Task: estimate the PET-OMat-S (machine-learned potential) result for Nb3WO8 [C222].
Answer: Γ-point frequency of the computational cell's topmost phonon branch 746.4 cm-1

Task: estimate the LDA result for SiGe [Cmc21].
Answer: Γ-point frequency of the computational cell's topmost phonon branch 413.0 cm-1 and alloy formation energy referenced to the P63/mmc phases of germanium and silicon 19.84 meV/atom

Task: estimate the PBEsol result for ordered Ga0.5In0.5N [C2/m].
Answer: Γ-point frequency of the computational cell's topmost phonon branch 561.4 cm-1

Task: estimate the MACE-MPA-0+D3(BJ) (machine-learned potential) result for Ba3SrTaNbO9 [P3m1].
Answer: Γ-point frequency of the computational cell's topmost phonon branch 814.3 cm-1 and formation energy referenced to the P-3m1 phases of Ba3SrNb2O9 and Ba3SrTa2O9 -1.131 meV/atom

Task: estimate the PET-OMat-S (machine-learned potential) result for Ga10PN5As4 [Pm].
Answer: Γ-point frequency of the computational cell's topmost phonon branch 580.8 cm-1 and formation energy referenced to the R3m phases of Ga5P3As2 and Ga5N3As2 44.49 meV/atom

Q: What does PET-MAD-S 1.6 (machine-learned potential) give for a sheet of Hf2S2TeSe?
A: The Γ-point frequency of the computational cell's topmost phonon branch is 296.0 cm-1.

Q: What does PET-MAD-S 1.6 (machine-learned potential) give for B1 PbTe?
A: The Γ-point frequency of the computational cell's topmost phonon branch is 54.19 cm-1.

Q: What does SevenNet-l3i5+D3(BJ) (machine-learned potential) give for CaPbHfTiO6 [I-4]?
A: The Γ-point frequency of the computational cell's topmost phonon branch is 798.5 cm-1.

Q: What does PBEsol give for ordered CaZr0.5Ti0.5O3 [Fm-3m]?
A: The Γ-point frequency of the computational cell's topmost phonon branch is 886.6 cm-1.

Q: What does PBE+D3(BJ) give for MoO3 [Ama2]?
A: The Γ-point frequency of the computational cell's topmost phonon branch is 965.4 cm-1.

Task: estimate the SevenNet-l3i5 (machine-learned potential) result for SrPbZrTiO6 [Pm].
Answer: Γ-point frequency of the computational cell's topmost phonon branch 711.6 cm-1

Task: estimate the MACE-MPA-0 (machine-learned potential) result for A15 Nb3Pb.
Answer: Γ-point frequency of the computational cell's topmost phonon branch 144.7 cm-1

Q: What does PBEsol give for BaSrPb2O6 [Imm2]?
A: The Γ-point frequency of the computational cell's topmost phonon branch is 593.0 cm-1.

Q: What does r2SCAN give for SnSiGeN4 [Pm]?
A: The Γ-point frequency of the computational cell's topmost phonon branch is 1008 cm-1 and the formation energy referenced to the Pm phases of SnGe2N4 and SnSi2N4 is -21.89 meV/atom.

Q: What does r2SCAN give for Cd3F2Br2Cl2 [Fmmm]?
A: The Γ-point frequency of the computational cell's topmost phonon branch is 501.5 cm-1.

Task: estimate the PBE result for VMnCrAlO6 [R3].
Answer: Γ-point frequency of the computational cell's topmost phonon branch 633.0 cm-1 and maximum spin magnetic moment on a single atom 3.649 μB